Computed values

According to DFT-PBEsol, antifluorite Rb2S (space group Fm-3m) (+2.4% biaxial strain in the (110) plane, other dimensions held) has a total energy per atom referenced to zero strain of 3.955 meV/atom and a ⟨σ∥⟩ (tension positive) of 0.882 GPa.
According to DFT (LDA), CaMg2N2 (space group P-3m1) (-1.6% biaxial strain in the (0001) plane) has a total energy per atom referenced to zero strain of 5.898 meV/atom and a ⟨σ∥⟩ (tension positive) of -4.692 GPa.